DFT results

- monoclinic HfO2 in P21/c, interstitial Fe: HSE06 minimum Fe–O interatomic distance in charge state +4 1.77 Å, minimum Fe–O interatomic distance in charge state +3 1.81 Å, minimum Fe–O interatomic distance in charge state +2 1.94 Å, minimum Fe–O interatomic distance in charge state +1 2.00 Å, minimum Fe–O interatomic distance in charge state 0 1.97 Å, minimum Fe–O interatomic distance in charge state -1 1.94 Å
- indium gallium zinc oxide in No. 160, Fe_In defect: DD-RSH-CAM (remark: this charge state isn't settled) minimum Fe–O interatomic distance in charge state +3 1.93 Å, magnitude of the Fe displacement from its lattice site for defect charge +3 0.21 Å, minimum Fe–O interatomic distance in charge state +1 2.00 Å, magnitude of the Fe displacement from its lattice site for defect charge +1 0.12 Å, minimum Fe–O interatomic distance in charge state 0 2.05 Å, magnitude of the Fe displacement from its lattice site for defect charge 0 0.02 Å
- sinoite (disilicon dinitride oxide), Fe_Si defect: r²SCAN (remark: this charge state isn't settled) minimum Fe–O interatomic distance in charge state +1 1.69 Å, magnitude of the Fe displacement from its lattice site for defect charge +1 0.06 Å